{"compound": "4H-SiC", "system": "C–Sc defect pair (C_{i}–Sc_{Si}), at the k site of the Si sublattice, magnetization 1 μB (charge state 0) and 0 μB (charge state -1), metastable geometry in charge state -1", "method": "HISS", "remark": "from an extrapolated curve; such barriers missed their lab check, and real ones can be far lower", "height of the crossing point above the initial-state minimum in the configuration coordinate diagram, hole capture at q = -1 [eV]": 1.42}